Compound; Symmetry; Case; Theory; Result
Cd2AsI; Pmn21; -; r2SCAN+rVV10 with independent particles and HSE06's gap; "difference in optical absorption threshold between polarizations 1.15 eV; independent-particle electronic dielectric constant 8.08; theoretical maximum solar cell efficiency for a film 500 nm thick 14.9 %; linear absorption coefficient at a wavelength of 589 nm 5.77 per μm"
MoSc3N4; P2/c, monoclinic; gap: HSE06, wavelength: 589, thickness: 500; r2SCAN with independent particles and HSE06's gap; "difference in optical absorption threshold between polarizations 0.12 eV; linear absorption coefficient at a wavelength of 589 nm 61.77 per μm; theoretical maximum solar cell efficiency for a film 500 nm thick 20.3 %; independent-particle electronic dielectric constant 15.35"
CuSbTeSe; Cmc21, orthorhombic; -; r2SCAN with independent particles and HSE06's gap; "difference in optical absorption threshold between polarizations 0.05 eV; independent-particle electronic dielectric constant 12.59; theoretical maximum solar cell efficiency for a film 30 nm thick 10.1 %; linear absorption coefficient at a wavelength of 589 nm 27.74 per μm"
Y4Si3H4Br4F10; P-1; -; r2SCAN with independent particles and HSE06's gap; "difference in optical absorption threshold between polarizations 2.61 eV; independent-particle electronic dielectric constant 3.24; theoretical maximum solar cell efficiency for a film 500 nm thick 2.5 %; linear absorption coefficient at a wavelength of 589 nm 0.00 per μm"